{"compound": "monoclinic SBr2·H2O", "space_group": "P2_1", "method": "r2SCAN+D4", "energy of formation [eV/atom]": -0.47}